When a Cl atom (in Cl3Hf; bonded to Hf) of reacted HfCl4 (split into Cl3Hf (on F, O and Zn) and Cl (on Zn)) on fluorinated wurtzite ZnO(10-10), with 11.9 F per nm² (coverage 0.75 per nm²) is calculated with PBEsol ΔSCF on r2SCAN+rVV10 geometries (remark: not checked against measurements; the surface is metastable, as it has a lower form; other products may be lower), the Cl 2p3/2 binding energy shift relative to Cl bonded to Hf in gas-phase HfCl4 is -1.12 eV. When a Zn atom (bonded to 4 O; 3.50 Å from the defect) at an O vacancy holding one H (charge +1; as H on metal; the missing O was bonded to 4 In; nearest metals In at 1.9 Å, In at 2.2 Å, In at 2.5 Å, Zn at 2.9 Å and In at 2.9 Å) in a-InZnO (In:Zn = 1:2) is calculated with HSE06 on r2SCAN geometries (remark: such values missed their lab check; a learned potential made the glass), the C_Q(⁶⁷Zn) is -15.5 MHz. We ran transition-state theory on rev-vdW-DF2//r2SCAN+rVV10 on HfCl4 adsorbed on a full inhibitor layer of trimethoxy(propyl)silane (bound by Si(nPr)(OMe)3 → SiC6H15O3* + ½ H2; 1.9 per nm²), less one molecule per cell, on clean (0001) surface of ruthenium (1.57 nm² supercell, gas pressure 10 Pa) (remark: not checked against measurements; with estimated vibrations) and found that its common logarithm of the fraction of sites occupied by the intact molecule at equilibrium at 250 °C, disregarding reactions is 0.0. When the (310) face of CuAl2 (space group I4/mcm) (outer planes as cut: Al/Al/Al/Al at depths of 0.0/0.1/1.3/1.4 Å, axes: 6.0 × 6.0 × 4.9 Å) is calculated with RPBE//rev-vdW-DF2 (remark: not checked against measurements), the work function φ is 3.86 eV. When S_Mo in C11b MoSi2 is calculated with r²SCAN (remark: not checked against measurements), the lowest principal elastic dipole moment (positive sign: defect expands the lattice) is 8.5 eV, the intermediate principal elastic dipole component (sign convention: positive = expansive) is 8.5 eV and the largest principal value of the elastic dipole tensor (positive for lattice expansion) is 13.7 eV. When Na_Si in zincblende Ge0.5Si0.5 is calculated with r²SCAN (remark: this charge state isn't settled), the sodium Bader net charge at a total defect charge of +1 is 0.79 e. When the gas-phase dissociation GaH2(SMe) → GaH(SMe) + H is calculated with PBE0-D3(BJ)//ωB97X-D3(BJ) (remark: not checked against measurements), the BDE at 0 K is 3.23 eV. When a Ga atom (with a share of the trapped electrons; neighbours O at 1.86, 1.87 and 1.91 Å; nearest metal In at 2.64 Å; 2.85 Å from the defect) at interstitial H (charge -1; as a hydroxyl; nearest metals Zn at 2.7 Å, In at 2.8 Å, Ga at 2.8 Å, In at 3.0 Å and Zn at 3.1 Å) in amorphous InGaZnO4 of low density (5.24 g/cm³) is calculated with r²SCAN (remark: such values missed their lab check; a learned potential made the glass; metals trap two of the electrons, and in HSE06 such forms are almost never as stable as charge +1; includes a lasting rearrangement of the glass; the sign means little, as η is near 1), the C_Q(⁷¹Ga) is 15.8 MHz and the electric-field-gradient (EFG) asymmetry η is 0.89. We ran RPBE//r2SCAN+rVV10 on the reaction O-H* + AlMe3 → O-AlMe2* + CH4 (first ligand exchange) on hydroxylated anatase TiO2(001) with 4.7×10¹⁴ cm⁻² terminal OH groups (1.28 nm² surface cell) (remark: not checked against measurements) and found that its adsorption energy prior to reaction, negative for binding is -0.42 eV and its energy change from the separated reactants to the separated products, at the energetically preferred site found is -2.12 eV. When the band of the Si-Si stretch of SiH2 bonded to Cl and Si (mixed with the motion of the slab's own bonds; one mode per cell) at the reacting site after the step SiH2Cl2(g) → SiH2Cl* + Cl* (at an adatom and the nearest rest atom (bare Si and bare Si)) on clean Si(111)-2×2 with adatoms (cell area 1.5 nm²) is calculated with rev-vdW-DF2 (remark: the product may have lower forms), the band position (harmonic approximation) is 431 cm-1. When HfCl4 adsorbed on a full inhibitor layer of hexanethiol (bound by HexSH → C6H13S* + ½ H2; 6.1 per nm²), less one molecule per cell, on clean (110) surface of tungsten (1.48 nm² supercell) is calculated with optB88-vdW//r2SCAN+rVV10 (remark: not checked against measurements; the reference layer relaxed to a lower form), the adsorption energy for molecular (undissociated) adsorption, negative if favorable is -0.65 eV. When the first transition state in the aqueous cleavage of the Si-F bond of Si(OH)F2-F by water (helped by HF) (3 further explicit waters, etchant at 1 mol/L, associative path; at this point: Si-O forms) is calculated with B3LYP-D4/C-PCM, the r(Si–F_leaving) is 1.634 Å, the imaginary frequency magnitude is 122 cm-1, the interatomic distance r(Si-O) for the developing bond is 2.186 Å and the angle between the incoming and leaving groups at the reaction center is 175 deg. We ran optB88-vdW//rev-vdW-DF2 on the reaction EtCpH* → (EtCp)* + H* on Co/Si-terminated CoSi2(110) (EtCpH: 1-ethylcyclopentadiene) (remark: the same calculation in rev-vdW-DF2 missed its lab check) and found that its intrinsic activation energy of the surface step, from the adsorbed reactant is 0.88 eV and its E_TS − E(gas-phase reactant) is -0.73 eV. When Sb on Al's site in α-Al2O3 (space group R-3c) (charge +1, spin 1/2, about C3 symmetry, nucleus: Sb with 6 O at 2.03 to 2.11 Å, part of the defect and with the most spin) is calculated with r2SCAN on HSE06 geometries (remark: this charge is never the stable one; the isotropic part lacks core polarization; in a test radical the isotropic part was over 25% off the all-electron value), the isotropic ¹²¹Sb hyperfine coupling constant is 17553 MHz and the axial component (A∥ − A_iso)/2 of the antimony-121 hyperfine tensor is 52.5 MHz. When the aqueous cleavage of the Si-Cl bond of Si(OSiH3)2(OH)-Cl (a cluster model of SiO2 with leftover Cl) by water (helped by HF) (3 additional explicit H₂O, etchant at 1 mol L⁻¹, associative reaction path) is calculated with r2SCAN-D4/SMD//B3LYP-D4 (remark: this method missed its lab check; the change with temperature is unreliable), the log10 of the per-bond transition state theory rate in s⁻¹ at 80 °C in 1 M etchant is 4.8. We ran r2SCAN+rVV10 on (2,4-dimethylpentadienyl)(ethylcyclopentadienyl)ruthenium adsorbed on bare Mo(110) (non-dissociative adsorption, θ = 0.89 nm⁻²) (remark: partly dissociated, with a bond stretched by over 18%) and found that its Q_Bader(adsorbate), net is -2.08 e and its ΔWF on adsorption is -1.46 eV. We ran r2SCAN+rVV10 on the reaction O-H* + MoO2Br2 → O-MoO2Br* + HBr on amorphous Ta2O5 with 4.7 OH per 100 Å² of surface (1.27 nm² supercell) (remark: not checked against measurements; one patch of a glass that a learned potential made; the product isn't quite the equation's; the slab has a lower form) and found that its ΔE, separated reactants → adsorbed products is -1.16 eV and its ΔE_r for non-interacting reactants going to non-interacting products is -0.88 eV. When hydrogen at an interstitial site near the junction of orthorhombic-phase Hf0.5Zr0.5O2(100) and amorphous SiO2 (on the a-SiO2 side, 0.9 Å from interface 1, bonds: 1 O at charge +1, 1 Si at charge -1) is calculated with TASK (remark: one site in one model; the same calculation in HSE06 missed its lab check), the trap level E_t(+1/-1) referenced to E_V of orthorhombic Hf0.5Zr0.5O2 is 3.36 eV. We ran PBEsol (partly with r2SCAN force constants) + T-matrix and Boltzmann transport on a vacancy on the P sublattice of zincblende GaP (charge state +3, free-carrier scattering neglected, defect concentration 1 × 10²⁰ cm⁻³) (remark: the same calculation in r2SCAN missed its lab check on dopants that give free carriers; the defect's scattering is probably a little low; a lower structure may have been missed; this charge state may not be the stable one) and found that its phonon thermal conductivity degradation (T = 300 K) is 74 % and its 1/κ_defective − 1/κ_pristine at room temperature is 30 m K/kW. We ran PBE0-D3(BJ)/SMD//B3LYP-D4 on OH⁻-induced rupture of the Ge–Ge bond in the model germanium cluster Ge(GeH3)(OH)2-GeH3 in water with N(CH3)4⁺ present (microsolvated by 3 additional H2O, c(preassociated etchant) = 1 mol/L, associative path) (remark: this method missed its lab check) and found that its ΔG_RC relative to isolated reactants (T = 25 °C) is -0.5 kJ mol⁻¹, its free energy of the Ge–O bond-forming transition state TS1 relative to the isolated reactants at 25 °C is 33.7 kJ mol⁻¹, its free energy of intermediate 1 (adduct) at 25 °C with respect to the separated reactants is 21.8 kJ mol⁻¹, its G_rel of the second TS (Ge–Ge bond rupture, 25 °C, zero at the isolated reactants) is 53.6 kJ mol⁻¹, its free energy of intermediate 2, with the bond cleaved and a new group on the centre, relative to the isolated reactants at 25 °C is 38.7 kJ mol⁻¹ and its ΔG‡ for H transfer via TS3 measured from the separated reactants at 25 °C is 60.9 kJ mol⁻¹. We ran r2SCAN+rVV10 on Lu-doped m-ZrO2 (P21/c), 12.5 cat% Lu, with 3.12% compensating O vacancies (zero external stress, random alloy modelled by one Zr28Lu4O62 SQS) and found that its mass density ρ is 6.222 g/cm³ and its effective polar phonon frequency is 344 cm-1. We ran binary-encounter-Bethe (BEB) theory on Hartree-Fock orbitals with an ωB97M-V threshold on gaseous W(C2Me2)(CO)4 (name: (2-butyne)tetracarbonyltungsten) (remark: not checked against measurements; Hartree-Fock's electronic state may differ from DFT's) and found that its maximum total ionisation cross section by electron impact is 24.4 Å² and its incident electron energy at maximum ionization cross section is 82 eV. When an isolated neutral La–Hg atom pair (lowest-energy state found, separate α and β spatial orbitals) is calculated with scalar-relativistic r2SCAN, the number of excess majority-spin electrons at a distance of 0.9 Å is 3, the number of excess majority-spin electrons at a distance of 1.1 Å is 1, the number of excess majority-spin electrons at a distance of 1.2 Å is 1, the number of excess majority-spin electrons at a distance of 1.3 Å is 1, the number of excess majority-spin electrons at a distance of 1.4 Å is 1 and the number of excess majority-spin electrons at a distance of 1.5 Å is 1. We ran LDA on antipolar Pbca-HfO2 with 6.25% of the host cations replaced by silicon (on a (001) polar-phase template at 0% epitaxial strain, in its own energetically favored orientation, one Hf30Si2O64 quasirandom configuration) (remark: not checked against measurements) and found that its shortest cell edge in the pseudocubic setting is 4.948 Å, its second-longest pseudocubic lattice parameter is 4.963 Å and its max(a_pc, b_pc, c_pc) is 5.207 Å. We ran ωB97M-V//ωB97X-D3(BJ) on the gas-phase dissociative electron attachment e⁻ + AlMe2(CF3) → AlMe2 + CF3⁻ (remark: not checked against measurements) and found that its thermochemical onset at 0 K is 1.87 eV. When a surface Ti atom (bonded to H and 7 Si, and to C of the adsorbate; 0.1 Å below the adsorbate-free surface's top heavy atom) beside reacted Ta(NtBu)(NEt2)3 (split into C12H29N3Ta (on Si and Ti) and C4H10N (on Si and Ti)) on TiSi2(001) (Strukturbericht C54, clean surface) (adsorbed at an areal density of 0.64/nm²) is calculated with RPBE ΔSCF on r2SCAN+rVV10 geometries (remark: its lab check passed, but had no case like this; the thin slab distorts; the surface is metastable, as it has a lower form; its calibration, in a metal, may not carry over; other products may be lower), the Ti 2p3/2 core-level binding energy relative to E_F (calibrated against one experimental peak) is 453.61 eV. When O on the N site at the 180° domain boundary on the (21-30) plane in wurtzite AlN (IDB* kinked at intervals of 2½ cells, wall step carried by those kinks, -2% equibiaxial strain normal to P, charge +1, areal defect density on the wall of 1 per 81 Å²) is calculated with r2SCAN+rVV10 (remark: not checked against measurements), the E_b of the pristine domain wall (same wall area) is 1.251 eV. We ran PW6B95-D3(BJ)//ωB97X-D3(BJ) on the gas-phase ligand exchange MoH2Cp2 + AlCl3 → MoHCp2Cl + AlHCl2 (remark: not checked against measurements; the saddle lies below the separated products) and found that its enthalpic barrier at 298 K from infinitely separated reactants along the singlet reaction path is 11.0 kJ mol⁻¹. We ran rev-vdW-DF2//r2SCAN+rVV10 on the reaction O-H* + HfCl4 → O-HfCl3* + HCl (first ligand exchange) on hydroxylated beta-Ga2O3 (010) surface with 5.8 terminal and 5.8 bridging OH groups per square nanometre (1.37 nm² surface cell) (remark: not checked against measurements) and found that its adsorption energy prior to reaction, negative for binding is -2.18 eV, its energy change on going from the separated reactants to the separated products is -0.54 eV, its energy change from the separated reactants to the separated products, at the energetically preferred site found is -1.66 eV, its energy change from separated reactants to products still adsorbed on the surface is -0.67 eV and its energy of desorption of the gaseous product is 0.13 eV. When Mg diffusion via vacancies in NiSi (space group Pnma) (substitutional on the Si site, paired with a Si vacancy, b < a < c setting) is calculated with r²SCAN (remark: this method missed its lab check; an upper bound), the activation energy of diffusion at a fixed vacancy concentration is 1.46 eV. We ran HISS on a near-interface N–H complex (N on the Si site) in SiO2/Si(001) (2.8 angstroms inside the silicon from interface 1) (remark: one site in one model; includes a wider rearrangement of the stack; not checked against measurements) and found that its binding energy with respect to atomic H (positive = exothermic binding), q = 0 → 0 is 3.30 eV, its binding energy relative to an isolated H atom with the Fermi level at the Si valence band maximum (positive = bound) is 3.12 eV, its BE relative to gas-phase atomic H (E_F = (E_C + E_V)/2 of Si, positive = favorable binding) is 3.30 eV and its binding energy relative to an isolated H atom with the Fermi level at the Si conduction band minimum (positive = bound) is 2.78 eV. When Pca2₁ HfO2 (lattice-matched to the polar phase's (111) plane under 0% biaxial strain, in its own preferred orientation by energy) is calculated with LDA (remark: not checked against measurements), the calculated band-gap energy is 4.37 eV.